* zinc blende AlN co-doped with 25% Ca and 25% Si on the cation sites, no applied stress, one SQS realization with cell contents Al$_{24}$Ca$_{12}$Si$_{12}$N$_{48}$: r2SCAN+rVV10 mean Al charge state from Bader partitioning, positive for electron loss 2.48 e, mean Si charge state from Bader partitioning, positive for electron loss 3.10 e, mean Ca charge state from Bader partitioning, positive for electron loss 1.42 e, mean N charge state from Bader partitioning, positive for electron loss -2.37 e
* bare tungsten(110), reaction [C3H9O3Si]* + HfCl4 → Cl* + [C3H9O3Si]HfCl3* at a full inhibitor layer of trimethoxy(phenyl)silane (bound by SiPh(OMe)3 → SiC9H13O3* + ½ H2; 1.3 per nm²), at a gas pressure of 10 Pa, in a 1.48 nm² simulation cell: transition-state theory on optB88-vdW//r2SCAN+rVV10 (remark: not checked against measurements; a lower path may exist; from a constrained structure, not a true saddle; the product can fall back, so it assumes a further step that takes 1 s; the top may be a constrained point on the way into the layer; with estimated vibrations) base-10 logarithm of the per-site net rate in s⁻¹ at 150 °C, assuming no competing reactions 1.1, base-10 logarithm of the per-site net rate in s⁻¹ at 250 °C, assuming no competing reactions 0.0, base-10 logarithm of the per-site net rate in s⁻¹ at 350 °C, assuming no competing reactions -2.1
* hydrogenated amorphous silicon carbonitride (a-SiCN:H, 21 at.% H, Si$_{46}$N$_{32}$C$_{26}$H$_{28}$ cell), reaction Si-H + HF → Si-F + H2 of one molecule with one Si-H bond, at one 1.49 Å bond picked as typical, with the attacked Si bonded to H at 1.49, N at 1.80, C at 1.88 and C at 1.96 Å, and the leaving H to 1 Si, in the product: r2SCAN+rVV10 (remark: the glass is a bond-switching model) r(Si_attacked–F_molecule) 1.63 Å
* gas-phase dissociative ionization e⁻ + Ir(PMe3) → Ir + PMe3⁺ + 2 e⁻: B2GP-PLYP-D3(BJ)//ωB97X-D3(BJ) (remark: not checked against measurements; includes a large, rough spin-orbit shift) thermochemical threshold E$_{th}$(0 K) 10.70 eV
* ZrO$_2$ (amorphous), reaction Zr-O + HCl → Zr-Cl + H-O of one molecule with one Zr-O bond, final state of the reaction at one typical site: 2.18 Å bond, attacked Zr with 7 O neighbors, leaving O with 3 Zr neighbors, angles to the bond 102° and 103°: r2SCAN+rVV10 (remark: a learned potential made the glass; other bonds change too; the molecule splits at another bond first; the attacked bond doesn't fully break) Zr···O separation of the attacked centre and the leaving atom 2.32 Å, r(Zr_attacked–Cl_molecule) 2.97 Å, separation between the incoming molecule's Cl and the transferred H 4.17 Å, interatomic distance between the departing O and the migrating H 0.97 Å
* the gas-phase dissociative ionization e⁻ + Pt(PF3)3 → Pt(PF3)2 + PF3⁺ + 2 e⁻: B2GP-PLYP-D3(BJ)//ωB97X-D3(BJ) (remark: not checked against measurements) thermochemical threshold E$_{th}$(0 K) 12.67 eV
* amorphous Ga-Zn mixed oxide with a molar Ga-to-Zn ratio of 1:1, O atom (bonded to 3 Ga at 1.83 to 2.00 Å), pristine structure from quench run 1: LAK on r2SCAN geometries (remark: such values missed their lab check; a learned potential made the glass) ¹⁷O C_Q 5.38 MHz
* (0001)-oriented α-Al$_2$O$_3$ with a hydroxylated surface, 15.3 bridge-bonded OH per nm², reaction O-H* + Ru(EtCp)2 → O-Ru(EtCp)* + EtCpH (first ligand exchange), 1.37 nm² slab cell: r2SCAN+rVV10 difference in zero-point energy between the transition state and the adsorbed state -0.04 eV, zero-point vibrational energy (ZPVE) correction to the TS energy, relative to the separated reactants -0.03 eV, ZPE correction to the adsorption energy of the unreacted adsorbed state 0.01 eV, zero-point vibrational contribution to the energy of reaction, from isolated reactants to isolated products -0.05 eV